First-principles data

With DD-RSH-CAM, we obtain for F_i in C-type dysprosia a distance from the F atom to its nearest neighbour, Dy (charge +1) of 2.33 Å.

With HISS, we obtain for a Ge vacancy near the interface of SiO2 on relaxed Si0.25Ge0.75(001) (4.7 Å into the Si0.25Ge0.75 from interface 2, at a site bonded to 3 Ge + 1 Si) (remark: one site in one model; includes a wider rearrangement of the stack; not converged with the cell's size; a broken-symmetry spin state; the same calculation in HSE06 missed its lab check) a transition level above valence band of Si0.25Ge0.75 (-1/-2) of 0.80 eV.

Calculations on the reaction Co(iPr-dad)2(g) + Si2Cl6(g) + H2(g) → CoSi2(s) + 6 C2H4(g) + 4 HCN(g) + 6 HCl(g) (iPr-dad: 1,4-diisopropyl-1,4-diazabutadiene) with optB88-vdW//rev-vdW-DF2 (remark: this method missed its lab check, putting depositions too far uphill) yield an electronic reaction energy of 14.10 eV, a reaction free energy with each gas at 1 bar (200 °C) of 3.06 eV, a reaction free energy with each gas at 1 bar (300 °C) of 1.03 eV and a reaction free energy with each gas at 1 bar (400 °C) of -0.99 eV.

Calculations on the recoil ejection of SiHCl2 from the surface of H-covered Si(110) (one H on each first-layer Si) after incorporating 2.4 HCl units per nm² of surface (kick along the outward normal to the group SiHCl2 as a whole, which has 1 Si-Si bond to the surface and whose Si lies 1.19 Å below the highest atom, 1.25 nm² cell at 0 K, one trajectory after a recoil of 6.352 eV, the departing fragment being the kicked atoms with any ligands that hung on them, less any that have broken away) with r2SCAN molecular dynamics yield a rise of the departing fragment (at 16.19 fs) of 0.55 Å, a rise of the departing fragment (at 31.59 fs) of 1.04 Å, a rise of the departing fragment (at 49.19 fs) of 1.53 Å, a rise of the departing fragment (at 68.99 fs) of 2.01 Å, a rise of the departing fragment (at 93.19 fs) of 2.54 Å and a rise of the departing fragment (at 117.39 fs) of 3.03 Å.

With HSE06 (partly with r2SCAN force constants) + T-matrix, we obtain for H_i in GaP (gallium(III) phosphide) (charge +1) (remark: not checked against measurements; the defect's scattering is probably a little low; a charged defect's resonance can depend on the cell's size; rough, as an atom is too loosely held to be harmonic) a lowest resonant phonon-scattering frequency (sharp or broad, from the scattering phase shifts) of 2.0 THz.

Calculations on Ag on Zn's site next to interstitial H in wurtzite ZnO [P63mc] (charge +1, spin 1/2, about Cs symmetry, nucleus: O with 4 Zn at 1.99 to 2.00 Å, 2.99 Å from the atom with the most spin) with DFT-HSE06 (remark: sensitive to the k-mesh) yield a principal ¹⁷O hyperfine value (smallest in size) of -1.98 MHz, a principal ¹⁷O hyperfine value (middle in size) of -2.07 MHz, a principal ¹⁷O hyperfine value (largest in size) of -7.19 MHz and a core-polarization part of the isotropic ¹⁷O hyperfine coupling of 1.23 MHz.

Calculations on the SiF* → F* + Si* step on HfSi(210) terminated by Si (axes b < c < a) with r2SCAN+rVV10//rev-vdW-DF2 (remark: not checked against measurements) yield a reaction energy (each species adsorbed separately) of -0.72 eV.

Calculations on the F_O-F_O complex in m-zirconium dioxide (charge +1, spin 1/2, on the O site with 3 Zr at a mean 2.09 Å and the O site with 3 Zr at a mean 2.09 Å, about C1 symmetry, nucleus: Zr with 7 O at 2.05 to 2.25 Å, 3.34 Å from the atom with the most spin) with PBEsol on HSE06 geometries yield a net spin on the atom (in its Voronoi cell) of 0.043 electrons.

Calculations on an anatase TiO2 supercell of 16 formula units with 3 P and 1 Li substituting for Ti (lowest arrangement found, stress-free) with HSE06 on r2SCAN+rVV10 geometries (remark: the same calculation in r2SCAN+rVV10 missed its lab check; the rutile cell can't hold a distortion that may lower it; these methods wrongly put other TiO2 phases below rutile) yield an energy relative to the rutile phase of -61.9 meV per formula unit.

With DD-PBE0 on HSE06 geometries, we obtain for vanadium replacing Al in AlN (aluminum nitride) (charge -1, spin 3/2, about C1 symmetry, nucleus: Al with 4 N at 1.86 to 1.91 Å, 3.03 Å from the atom with the most spin) a net spin on the atom (in its Voronoi cell) of 0.007 electrons.

With PW6B95-D3(BJ)//ωB97X-D3(BJ), we obtain for the reaction InCl3(g) + Si2Cl6(g) → In(SiCl3)Cl2(g) + SiCl4(g) (remark: not checked against measurements) an activation enthalpy at 298 K (from separated reactants, singlet path) of 122.7 kJ/mol.

With DFT-HSE06, we obtain for hafnium substituting for gallium near the interface of amorphous HfO2 on amorphous InGa3Zn2O8 (3.8 Å into the amorphous InGa3Zn2O8 from interface 1, at a site bonded to 5 O) (remark: one site in one model) a net spin moment (charge state +1) of 0.00 μB, a length of the Hf atom's shortest bond, to O (charge state +1) of 2.046 Å and an intrinsic atomic orbital (IAO) charge of the Hf atom (charge state +1) of 1.62 e.

Calculations on an ordered monolayer of the sulfonic acid C4H10O3S (R-SO3H → RSO3* + H*, R = butyl, H* on a surface anion) on clean rutile SnO2 (110) surface with r2SCAN+rVV10 on rev-vdW-DF2 geometries (remark: this kind of calculation missed its lab check; sensitive to the slab's thickness; at one density or more, not every molecule is bonded to the surface) yield a packing density with the lowest energy per molecule (out of 2.33, 3.11 and 4.66) of 2.33 molecules/nm².

With RPBE on rescaled r2SCAN geometries, we obtain for He trapped at a vacancy of Al in hexagonal Ti2AlC [P63/mmc] (He next to 3 Ti) (remark: not checked against measurements) a binding energy of interstitial He to the vacancy (positive if they attract, without zero-point energy) of 1.75 eV and a binding energy of interstitial He to the vacancy (positive if they attract, with zero-point energy from r2SCAN) of 1.76 eV.

Calculations on P trapped at a vacancy in cubic Pt (platinum) [Fm-3m] (P next to 8 Pt) with DFT-r2SCAN (remark: run without spin, though r2SCAN would give the crystal moments) yield a Bader charge of P of 0.43 e and a Bader volume of P of 12.3 Å³.

Calculations on H3PO4-mediated Si–N bond cleavage in the SiF3-NHSi(NH2)3 cluster model of SiN_x in water (3 further explicit waters, etchant at 1 mol/L, an alternative to the lowest path found, associative path) with LC-ωPBE-D3(BJ)/SMD//B3LYP-D4 (remark: this method missed its lab check; ωB97M-V's Si-N barriers are far below those from measured etch rates) yield a Gibbs energy barrier at 25 °C (largest rise from the reactants or any minimum reached first) of 42.7 kJ/mol.

Calculations on I-doped wurtzite CdS (P6₃mc) with I on 1.39% of the S sites (2.8×10²⁰ cm⁻³) (periodic array of neutral dopants, at the undoped r2SCAN+rVV10 lattice, no spin-orbit coupling) with TASK on r2SCAN geometries (remark: the same calculation in HSE06 missed its lab check) yield a computed change in the band gap (undoped host with as many electrons in jellium) of -0.025 eV, a rise of the absorption edge (undoped host with as many electrons in jellium) of 0.642 eV, an optical effective mass (undoped host with as many electrons in jellium) of 0.330 m_e and a unscreened plasma energy (undoped host with as many electrons in jellium) of 1.08 eV.

Calculations on the reaction Al(C2H5)3I* + ZrI3* → Al(C2H5)2I* + Zr(C2H5)I3* on D0₂₃-structured ZrAl3(110) with Al termination with RPBE//rev-vdW-DF2 (remark: a reactant or product has no intact minimum) yield an activation barrier from the separately adsorbed reactants of 0.89 eV.

With DFT-r2SCAN, we obtain for an O atom (bonded to 2 In and 2 Ga; 2.49 Å from the defect) at an O vacancy (charge 0; the missing O was bonded to 4 Ga; nearest metals Ga at 1.5 Å, Ga at 2.0 Å, Ga at 2.3 Å, Ga at 2.4 Å and Ga at 3.3 Å) in a-In-Ga-O (cation ratio In:Ga = 1:5) (remark: not checked against measurements; a learned potential made the glass; with the core hole its sign may differ) an initial-state O 1s binding-energy shift (relative to its element's mean in the defect-free film) of 0.29 eV and an initial-state O 1s binding-energy shift (relative to the same atom without the defect) of 0.09 eV.

Calculations on the reaction O-H* + MoO2Cl2 → O-MoO2Cl* + HCl (first ligand exchange) on hydroxylated anatase TiO2(001) surface with a terminal OH density of 4.7 nm⁻² (1.28 nm² cell) with HSE06-D3(BJ)//r2SCAN+rVV10 (remark: not checked against measurements) yield a reaction energy (from the separated reactants to the separated products, at the best site found) of -0.65 eV.

Calculations on interstitial vanadium diffusion in zircon-type hafnium orthosilicate (path: the lowest for long-range travel along one line, charge +2) with DFT-r2SCAN (remark: the supercell may bias an open shell's anisotropy; not checked against measurements) yield a slope of the migration barrier with tensile biaxial strain in the (001) plane of -124 meV/%, a slope of the migration barrier with tensile strain under uniaxial stress along [100] (minimum over orientations) of -63 meV/% and a slope of the migration barrier with tensile strain under uniaxial stress along [100] (maximum over orientations) of -55 meV/%.

With rev-vdW-DF2, we obtain for the band of the Si-O stretch of O bonded to Hf and Si (the higher in wavenumber of 2 such; one mode per cell) at the reacting site before the step O-H* + (O)2Hf(C5H5)(NMe2)* → (O)3Hf(C5H5)* + HNMe2 (earlier: HfCp(NMe2)3 binds at O-H and loses NMe2 as HNMe2, then the grafted group loses NMe2 as HNMe2 to another O-H) on amorphous SiO2 with 4.1 OH per nm² (1.5 nm² cell) (remark: such values missed their lab check in r2SCAN+rVV10; one small patch, and a learned potential made the glass) a harmonic wavenumber of 999 cm-1.

With RPBE//r2SCAN+rVV10, we obtain for the etch step (*Ge)GeBr3 + HF(g) + H2O(g) → *GeH + GeBr3F(g) + H2O(g) (HF breaking the last Ge-Ge back bond, with H2O as the proton's relay) on Ge(111) with a monolayer of H (one on each outermost Ge atom) (1.25 nm² cell) (remark: r2SCAN+rVV10 missed its lab check on barriers; a lower path may exist) an activation barrier (from the adsorbed state) of 2.71 eV, a transition-state energy (relative to the separated reactants) of 2.44 eV and a reverse barrier (from the adsorbed products) of 2.30 eV.

Calculations on the aqueous oxidation of the Ge-H bond of GeH(GeH3)(OH)-H (a cluster model of germanium) by H2O2 (3 further explicit waters, etchant at 1 mol/L, multistep oxidation) with PBE0-D3(BJ)/SMD//B3LYP-D4 (remark: this method missed its lab check; the change with temperature is unreliable; ωB97M-V's barriers for Ge and SiGe are far above those from measured etch rates) yield a log10 of the Eyring rate per bond in s⁻¹ (80 °C, 1 mol/L of etchant) of -9.7.